KInO2 in R-3m by DFT-PBEsol -> atomic volume 16.9 Å^3/atom
Co2O4PdSi in Fmm2, +3% isotropic strain within the (001) plane by DFT (r2SCAN) -> net spin moment 0.75 μ_B/atom